We ran HSE06 on a (110) slab of tetragonal Pt5NiCu4 (space group P4/mmm, tetragonal) (t_film = 7.7 Å) (remark: doubtful) and found that its E_vac − E_F is 5.07 eV. When a sheet of WReSeS3 is calculated with TASK (remark: doubtful), the E_vac − E_F is 4.03 eV. When a (001) slab of monoclinic Au3InGaSb (space group P21/m, monoclinic) (t_film = 8.1 Å) is calculated with HSE06 (remark: doubtful: the k-mesh, or the interpolation on it, may be too coarse), the E_vac − E_F is 4.27 eV. When a (100) slab of tetragonal TiNb3C2N2 (space group I4/mmm, tetragonal) (t_film = 10.9 Å) is calculated with LDA, the E_vac − E_F is 3.88 eV.